{"compound": "Cu2MgSnS4", "space_group": "I-42m", "method": "the study of doping limits (r²SCAN+rVV10, against HSE06's band edges)", "n-type doping limit below the conduction-band bottom [eV]": 0.69, "p-type doping limit above the valence-band top [eV]": 0.17}
{"compound": "rhombohedral Zn₂InSbO₆", "space_group": "#146", "method": "the study of doping limits (r²SCAN, against HSE06's band edges)", "n-type doping limit below the conduction-band bottom [eV]": -0.32, "p-type doping limit above the valence-band top [eV]": 1.98, "lower doping limit [eV]": -0.32}
{"compound": "tetragonal CuMg₂GaSe₄ (copper magnesium gallium selenide)", "space_group": "#121", "method": "the study of doping limits (r²SCAN, against HSE06's band edges)", "n-type doping limit below the conduction-band bottom [eV]": 0.57, "p-type doping limit above the valence-band top [eV]": 0.61, "lower doping limit [eV]": 0.57}
{"compound": "rhombohedral HoBiTe₃ (holmium bismuth telluride)", "space_group": "#160", "method": "the study of doping limits (r²SCAN+rVV10, against HSE06's band edges)", "n-type doping limit below the conduction-band bottom [eV]": 0.47, "p-type doping limit above the valence-band top [eV]": -0.07}
{"compound": "orthorhombic Sc₂W₃O₁₂", "method": "the study of doping limits (r²SCAN, against HSE06's band edges)", "n-type doping limit below the conduction-band bottom [eV]": 0.70}
{"compound": "SrYGa3O7", "space_group": "Cmm2", "method": "the study of doping limits (r²SCAN, against HSE06's band edges)", "n-type doping limit below the conduction-band bottom [eV]": 1.66}
{"compound": "KAgCO3", "space_group": "Ibca", "method": "the study of doping limits (r²SCAN, against HSE06's band edges)", "n-type doping limit below the conduction-band bottom [eV]": 1.45, "p-type doping limit above the valence-band top [eV]": -0.31}
{"compound": "monoclinic AgCuIn₂Te₂Se₂", "space_group": "#5", "method": "the study of doping limits (r²SCAN+rVV10, against HSE06's band edges)", "n-type doping limit below the conduction-band bottom [eV]": 0.09, "p-type doping limit above the valence-band top [eV]": -0.09}
{"compound": "In5SnSb3Te", "space_group": "P1", "method": "the study of doping limits (r²SCAN+rVV10, against HSE06's band edges)", "n-type doping limit below the conduction-band bottom [eV]": -0.201, "p-type doping limit above the valence-band top [eV]": 0.21}
{"compound": "hexagonal CdTe", "method": "the study of doping limits (r²SCAN+rVV10, against HSE06's band edges)", "n-type doping limit below the conduction-band bottom [eV]": -0.24, "p-type doping limit above the valence-band top [eV]": -0.37, "lower doping limit [eV]": -0.37}
{"compound": "AgCd2AlSe4", "space_group": "I-42m", "method": "the study of doping limits (r²SCAN+rVV10, against HSE06's band edges)", "n-type doping limit below the conduction-band bottom [eV]": 0.35, "p-type doping limit above the valence-band top [eV]": 0.58, "higher doping limit [eV]": 0.58}
{"compound": "triclinic Ca₄TiN₄ (calcium titanium nitride)", "space_group": "#2", "method": "the study of doping limits (r²SCAN, against HSE06's band edges)", "n-type doping limit below the conduction-band bottom [eV]": -0.75, "p-type doping limit above the valence-band top [eV]": 0.48, "lower doping limit [eV]": -0.75}
{"compound": "monoclinic AlTeI", "space_group": "#14", "method": "the study of doping limits (r²SCAN+rVV10, against HSE06's band edges)", "n-type doping limit below the conduction-band bottom [eV]": 0.66}
{"compound": "chalcopyrite AgInSe2", "space_group": "I-42d", "method": "the study of doping limits (r²SCAN+rVV10, against HSE06's band edges)", "n-type doping limit below the conduction-band bottom [eV]": -0.12, "p-type doping limit above the valence-band top [eV]": -0.02}
{"compound": "CuCd2GaSe4", "space_group": "I-42m", "method": "the study of doping limits (r²SCAN+rVV10, against HSE06's band edges)", "n-type doping limit below the conduction-band bottom [eV]": 0.15, "p-type doping limit above the valence-band top [eV]": 0.42}
{"compound": "Na4P2Se6", "space_group": "Cmce", "method": "the study of doping limits (r²SCAN+rVV10, against HSE06's band edges)", "n-type doping limit below the conduction-band bottom [eV]": 0.52}